Computed values

compound	symmetry	system	theory	remark	result
Ba2MnSe4	Fmmm	-1% uniaxial deformation along [100]	PET-OMat-S (machine-learned potential)	not the ground state	volume 28.9 Å³/atom
C8H12O4	P-1	at 4 GPa	DD-r2SCANH	-	calculated smallest direct gap 6.960 eV
Na2ZnBr2I2	P1	-	r2SCAN	-	elastic Debye temperature 84.21 K
Mg2Sc6N	Fm-3m	-	r2SCAN	-	volume 21.2 Å³/atom